[MACE-MPA-0+D3(BJ) (machine-learned potential)] CaMg2I6 [#12]: formation energy = -1.59 eV per atom
[PET-OMat-S (machine-learned potential)] Al4As3P [P-43m]: formation energy = -0.51 eV per atom
[r²SCAN] AlIn7Ga4As12 [#1] (remark: doubtful: it includes the strain energy of another functional's geometry): formation energy = -0.39 eV per atom
[GGA-PBE] ordered Si1.5Ge0.5C [#6]: formation energy = 0.31 eV per atom
[GGA-PBE] AgCu5Sn2 [#38] (remark: doubtful: it includes the strain energy of another functional's geometry): formation energy = 0.05 eV per atom
[r²SCAN] MoGeSi [#107] (remark: doubtful: it includes the strain energy of another functional's geometry): formation energy = -0.26 eV per atom
[GGA-PBEsol] HfZrN2 [Pm]: formation energy = -1.91 eV per atom
[GGA-PBEsol] CdAlGaTe4 [I-4]: formation energy = -0.36 eV per atom
[GGA-PBE] K3Au3Sb2 [R-3m]: formation energy = -0.48 eV per atom
[GGA-PBE] Ba2SrZr2Nb2O12 [#166] (remark: doubtful: it includes the strain energy of another functional's geometry): formation energy = -3.00 eV per atom
[r²SCAN+rVV10] HfPtS2Te2 [#6] (remark: doubtful: it includes the strain energy of another functional's geometry): formation energy = -0.86 eV per atom
[GGA-PBEsol] BaSrCa2Nb4O12 [#107]: formation energy = -2.88 eV per atom